{"compound": "WFe2B2", "space_group": "Cmmm", "method": "DFT (r2SCAN)", "bulk modulus [GPa]": 282}
{"compound": "Ca3Pd", "space_group": "Pnma", "method": "DFT (r2SCAN)", "bulk modulus [GPa]": 29}